Calculated properties

| Compound | Case | Method | Remark | Frequency of the lowest phonon-scattering resonance, sharp or broad, determined from scattering phase shifts [THz] |
|---|---|---|---|---|
| β-silicon nitride | Au substituting for Si, q = -3, with off-site relaxation of the gold atom | r2SCAN + T-matrix | not checked against measurements; the defect's scattering is probably a little low; a charged defect's resonance can depend on the cell's size; this method makes the pure crystal's conductivity far too high | 1.9 |
| AlN (aluminum nitride) | interstitial Mn, net charge +1 e | HSE06 (partly with r2SCAN force constants) + T-matrix | not checked against measurements; the defect's scattering is probably a little low; a charged defect's resonance can depend on the cell's size | 8.4 |